Simulation summary

When an interstitial H2 molecule in amorphous InGaZnO4 (mean over sites beside voids) is calculated with HSE06 (remark: a learned potential made the glass; not checked against measurements), the lowest single-step barrier for H$_2$ → M–H + OH (q = 0) is 0.50 eV and the minimum E$_a$ for one intersite jump of H$_2$ (q = 0) is 0.95 eV.

When the reaction O-HfBr3* + H2O → O-HfBr2(OH)* + HBr (co-reactant's ligand exchange; following O-H* + HfBr4 → O-HfBr3* + HBr; the grafted Hf is bonded to one O and one OH of the surface) on α-cristobalite SiO$_2$(101) surface with a single-silanol density of 4.9 nm⁻² (1.63 nm² slab cell) is calculated with transition-state theory on HSE06-D3(BJ)//r²SCAN+rVV10 (remark: r2SCAN+rVV10 missed its lab check on barriers; the products lie above the transition state), the log10 k (s⁻¹) for barrier crossing from the adsorbed state, 400 °C is 7.0.

We ran rev-vdW-DF2 on the reaction Ru(C6H6)(chd)* → Ru(C6H6)* + chd* on Ru(0001) precovered with 7.5 O per nm² (1.59 nm² cell, chd: 1,3-cyclohexadiene) (remark: this method missed its lab check on clean surfaces' barriers; the clean surface's value is doubtful; it binds differently on the clean surface) and found that its ΔE$_{TS}$ relative to the clean surface (gas-phase reference for both) is 2.49 eV.

When Zr on free-standing 1L h-BN with an H-passivated single-ring hexavacancy, one H on each of its 6 edge atoms (transition-state structure for through-plane migration across the sheet) is calculated with r²SCAN+rVV10, the d$_{min}$(Zr–B) is 2.48 Å and the sheet deformation energy is 2.94 eV.

We ran LDA on r²SCAN+rVV10 geometries on a free-standing (112) film of 8 cation layers cut from tetragonal (P42/nmc) Hf0.5Zr0.5O2 (indexed on a 3.6 × 3.6 × 5.2 Å cell, Hf and Zr in alternate planes, 2×1 cell, bare) (remark: not checked against measurements) and found that its relative energy of the parent bulk polymorph, referenced to bulk monoclinic P21/c is 84.7 meV per cation.

When the reaction CHCHCHCHC* + O* → CCHCHCHC* + OH* on Ir(111) is calculated with r²SCAN+rVV10//rev-vdW-DF2 (remark: the same calculation in rev-vdW-DF2 missed its lab check; a much lower path may exist), the activation barrier from reactants adsorbed at infinite separation is 1.63 eV.

We ran collision theory for hard spheres 5 Å across on the gas-phase insertion TiF4 + SiH2 → Ti(SiH2F)F3 (remark: not checked against measurements; no saddle was found, and the real rate may be far lower; may be far slower at low pressure) and found that its decadic logarithm of an upper limit on the reaction rate constant in cm³ per molecule per second at 100 °C in the high-pressure limit is -9.3, its decadic logarithm of an upper limit on the reaction rate constant in cm³ per molecule per second at 200 °C in the high-pressure limit is -9.3, its decadic logarithm of an upper limit on the reaction rate constant in cm³ per molecule per second at 300 °C in the high-pressure limit is -9.3 and its decadic logarithm of an upper limit on the reaction rate constant in cm³ per molecule per second at 400 °C in the high-pressure limit is -9.2.

When a single Ru adatom on Mo(110) with Au in a quarter of its top layer is calculated with transition-state theory on r²SCAN+rVV10 (remark: not checked against measurements; the added element's arrangement is assumed; the prefactor is assumed, and may be tenfold off), the rate constant k$_{ex}$(25 °C) per path for exchange with a surface atom is 0.064 s⁻¹, the rate constant k$_{ex}$(100 °C) per path for exchange with a surface atom is 33 s⁻¹, the rate constant k$_{ex}$(250 °C) per path for exchange with a surface atom is 41000 s⁻¹ and the rate constant k$_{ex}$(400 °C) per path for exchange with a surface atom is 2.1e+06 s⁻¹.

We ran LAK ΔSCF on r²SCAN geometries on an O atom (neighbours In at 2.06 Å (which has 5 O), In at 2.10 Å (5 O), In at 2.18 Å (5 O)) in amorphous In-Zn oxide (In:Zn = 5:1) (defect-free, quenched sample 2) (remark: not checked against measurements; a learned potential made the glass) and found that its O 1s core-level shift (CLS) from the mean O binding energy in the pristine film is -0.22 eV.

When the reaction TiCl4* → TiCl3* + Cl* on Si-terminated C54-TiSi2(111) precovered with 17.6 Ti per nm² (1.36 nm² cell) is calculated with rev-vdW-DF2 (remark: the program warned about an electronic state), the titanium-chlorine distance in the activated complex (bond being broken) is 3.40 Å, the magnitude of the imaginary vibrational wavenumber at the saddle point, slab kept rigid is 76 cm^-1, the net Bader charge of the adsorbate at the transition state is -2.20 e and the ZPE difference between transition state and initial state is -0.01 eV.

We ran optB88-vdW//rev-vdW-DF2 on beta-Nb2N (P-31m) (remark: not checked against measurements) and found that its Δ$_f$H at T = 298 K, harmonic, referenced to Nb(s) + N$_2$(g) at p(N$_2$) = 1 bar is -1.025 eV/atom.

We ran r²SCAN+rVV10 on 1H-MoS$_2$ monolayer, free-standing, with two side-by-side S vacancies in the upper S plane and one Cr atom (transition-state structure for through-plane migration across the sheet) and found that its sheet deformation energy is 3.58 eV.

When the reaction H2O* + Cl* → HCl* + OH* on Al-terminated Al3Ti(110) is calculated with harmonic transition-state theory on RPBE//rev-vdW-DF2, the log10 of the backward rate constant in site⁻¹ s⁻¹ at 300 °C and unit coverages is 9.5.

We ran PBEsol on w-GaN with 33.3% Sc on the cation sublattice, ordered as complete columns parallel to c (variable-cell relaxation to zero stress, Ga$_{32}$Sc$_{16}$N$_{48}$ supercell, single-domain state) (remark: not checked against measurements) and found that its elastic tensor component C$_{11}$ is 275 GPa, its elastic tensor component C$_{12}$ is 136 GPa, its elastic tensor component C$_{13}$ is 118 GPa, its elastic tensor component C$_{33}$ is 239 GPa and its elastic tensor component C$_{44}$ is 72 GPa.

We ran HSE06 on an adatom of Ti on free-standing monolayer phosphorene (remark: the same atoms are lower as another defect; the spin is unsure; such sites, shapes and spins missed their lab check) and found that its net spin magnetic moment (q = -1) is 3 Bohr magnetons.

When an interstitial O$_2$ molecule in 1:3:2 amorphous In-Ga-Zn oxide (ratio In:Ga:Zn) (mean over sites beside voids) is calculated with DD-PBE0 (remark: a learned potential made the glass; not checked against measurements, and a related check on crystals missed), the effective correlation energy U is 0.14 eV.

We ran RPBE on interstitial N at the tetragonal MoSi$_2$(110)/Si-terminated 3C-SiC(111) coincidence interface (solute coverage 1 atom per 0.71 nm², 4:9 coincidence cell, 0.1° rotation, SiC strained -2% and -2.3%) (remark: not checked against measurements; an idealized interface, with no sites tried inside the SiC) and found that its ΔE$_{seg}$ for the preferred segregation site, vs an interstitial site in bulk MoSi$_2$ (<0 = bound) is -4.23 eV.

We ran ωB97M-V//ωB97X-D3(BJ) on the gas-phase dissociation HOCH2CH2OH⁺ → CH2CH2OH⁺ (rearranged) + OH (parent molecule: ethylene glycol) (remark: not checked against measurements) and found that its dissociation energy at 0 K is 0.83 eV.

We ran HSE06 on V_Si near SiO$_2$/4H-SiC on the polar (0001) and (000-1) faces (interface 2: SiO$_2$ on C-face 4H-SiC(000$\bar{1}$), depth in SiC: 3.8 Å, nearest neighbors of site: 4 C) (remark: one site in one model; one charge is only metastable; this method missed its lab check) and found that its thermodynamic transition level ε(-3/-4) relative to the 4H-SiC valence band maximum is 3.46 eV, its ε(-3/-4) relative to the conduction band minimum of 4H-SiC, measured downward is -0.32 eV, its -3/-4 trap level above the valence band edge of amorphous SiO$_2$ is 5.86 eV and its E$_{CBM}$(a-SiO$_2$) − ε(-3/-4) is 1.61 eV.

We ran PBE0-D3(BJ)//ωB97X-D3(BJ) on gaseous Hf(NEt2) (name: (diethylamido)hafnium) (remark: not checked against measurements) and found that its vertical IP is 5.88 eV and its adiabatic ionization energy is 5.72 eV.

When an adatom of K on free-standing monolayer InSe is calculated with r²SCAN+rVV10 (remark: depends on the cell's size; not checked against measurements), the binding energy of the free neutral atom to the sheet (positive if bound) is 1.94 eV.

When Ti on C's site in C (Fd-3m) (in its lowest form at each charge) is calculated with DD-r²SCAN, the relaxation volume (charge state +1, electron reservoir at the VBM) is 11.3 Å³, the charge-state +1 relaxation volume, Fermi level pinned to the conduction band edge is 12.1 Å³, the lower bound over defect orientations of the formation energy change per unit tensile biaxial strain in the (001) plane, charge +1, Fermi level at VBM is -591 meV/%, the maximum dE_f/dε over defect orientations for biaxial tensile strain in the (001) plane, q = +1, E$_F$ at the VBM is -584 meV/%, the strain sensitivity of the defect formation energy under [110] uniaxial tensile stress, signed minimum over orientations (q = +1, Fermi level at VBM) is -400 meV/% and the max ∂E$_{form}$/∂ε for [110] uniaxial stress, tension positive, maximum taken over orientations, charge state q = +1, ε$_F$ = VBM is -185 meV/%.

We ran RPBE//rev-vdW-DF2 on the reaction NH$_3$* + Br* → NH$_2$* + HBr* on Al-terminated Al$_3$Ta(110) (remark: not checked against measurements) and found that its reaction energy at infinite separation of the adsorbed species is 1.12 eV.

We ran r²SCAN-D4//ωB97X-D3(BJ) on Br⁻ formation from gaseous MoCl$_2$Br$_2$ by electron-induced ion-pair dissociation, leaving MoCl$_2$Br⁺ (remark: not checked against measurements) and found that its thermochemical reaction threshold ΔE(0 K) is 8.43 eV.

We ran r2SCAN on an interstitial O$_2$ molecule in a-InGaO with In:Ga = 1:1 (charge -1, as a superoxide ion, with O bonded to Ga at 2.31 Å, In at 2.43 Å, and O bonded to Ga at 2.13 Å, In at 2.27 Å) (remark: a learned potential made the glass) and found that its internuclear separation of the bonded O–O pair is 1.321 Å, its highest harmonic wavenumber of the defect with the host atoms frozen is 1163 cm^-1 and its average Bader effective charge of the O in question is -0.42 e.

We ran PBEsol on wurtzite Al$_{0.75}$Sc$_{0.25}$N doped with 8.33% Lu on the cation sites (unstressed single-domain crystal, disorder represented by a single Al$_{32}$Sc$_{12}$Lu$_4$N$_{48}$ quasirandom cell) (remark: not checked against measurements) and found that its piezoelectric coefficient e$_{33}$ is 2.55 C/m², its piezoelectric coefficient e$_{31}$ is -0.76 C/m², its piezoelectric coefficient e$_{15}$ is -0.27 C/m² and its thin-film piezoelectric stress constant e31,f (clamped) is -2.42 C/m².

We ran HSE06 on an O vacancy–NH complex near the amorphous SiO$_2$/amorphous InGaZnO$_4$ interface (model 2) (0.5 Å deep in a-InGaZnO$_4$, measured from interface 1) (remark: one site in one model; the passivant doesn't stay bonded at the defect) and found that its total spin moment in charge state +4 is 2 Bohr magnetons and its maximum on-site spin moment from Hirshfeld partitioning, on N, charge state +4 is 1.53 Bohr magnetons.

When gaseous Rh(O2CH)2 (name: bis(formato)rhodium) is calculated with binary-encounter-Bethe (BEB) theory on Hartree-Fock orbitals with an ωB97M-V threshold (remark: not checked against measurements; Hartree-Fock's electronic state may differ from DFT's), the total EI cross section (10 eV) is 0.0160 Å², the total EI cross section (12 eV) is 0.0991 Å², the total EI cross section (15 eV) is 0.759 Å², the total EI cross section (20 eV) is 2.88 Å², the total EI cross section (30 eV) is 6.94 Å² and the total EI cross section (50 eV) is 11.0 Å².

We ran PBE0-D3(BJ)//ωB97X-D3(BJ) on gaseous VO(OiPr)3 (name: triisopropoxooxovanadium) (remark: not checked against measurements) and found that its vertical IP is 9.12 eV, its adiabatic ionization energy is 8.88 eV, its EA_v is 0.33 eV, its adiabatic electron affinity (EA_a) is 1.45 eV and its vertical photodetachment energy of the anion is 2.47 eV.

We ran rev-vdW-DF2 on the band of the torsion of CH3 bonded to N (the lower in wavenumber of 2 such; one mode per cell) at the reacting site after the step N-H* + HfCp(NMe2)3 → N-Hf(C5H5)(NMe2)2* + HNMe2 on β-Si$_3$N$_4$(0001) with NH$_2$ and NH coverages of 6.0 and 6.0 nm⁻² (lateral cell size 1.5 nm²) (remark: such values missed their lab check in r2SCAN+rVV10; the product may have lower forms; less sure, as it couples to atoms that were held) and found that its ν̃_harm is 286 cm^-1.

We ran r2SCAN on a free-standing 1.23 nm thick (111) film of CoSi$_2$ (Fm$\bar{3}$m) (slab of 12 atomic layers cleaved to leave Si 0.77 Å above the underlying Co plane on each face, upper face carrying an ordered array of 8.2 H adatoms per nm²) (remark: not checked against measurements) and found that its E$_{ads}$ per H atom (vs. ½ H$_2$, negative = exothermic, ZPE excluded) is -0.35 eV.

We ran HSE06 on vacant O site in amorphous Ga$_2$O$_3$ (180-atom model no. 5) (remark: a learned potential made the glass; not checked against measurements) and found that its macroscopic migration barrier, highest saddle on the easiest long-range path minus deepest-site energy, q = +2 is 2.12 eV.